{"compound": "Ba2PSbSn", "space_group": "P2_1/m, #11", "method": "LDA", "formation energy per atom [eV atom⁻¹]": -0.89}
{"compound": "Hf2PdP2", "space_group": "P63/mmc", "system": "(11-20) surface, 7.8 Å film", "method": "r²SCAN+SOC", "density of electronic states g(E) within roughly 0.2 eV on either side of the Fermi level [states/eV per atom]": 0.348}